Computed values

compound & space group & method & width of the energy range where the principal components of Re ε differ in sign [eV] & interband ε2 averaged over 800–2500 nm \\
\hline
Al4Au3PtSr2 & P-4m2 & DFT-r2SCAN & 0.00 & 44 \\
Ni12Tm2P7 & P-6 & DFT-r2SCAN & 0.00 & 41 \\
InAgMg2 & I4/mmm & DFT-r2SCAN & 0.00 & 47 \\
Pd3Fe & R-3m & DFT-r2SCAN & 0.00 & 39 \\
Al2In2Sr3 & C2/m & DFT-r2SCAN & 0.26 & 23 \\
AgRh2Sc6 & Immm & DFT-r2SCAN & 0.00 & 41 \\
Mg7Ca & P-6m2 & DFT-r2SCAN & 0.00 & 69 \\
Ni9CoTi2 & P4/mmm & DFT-r2SCAN & 0.00 & 51 \\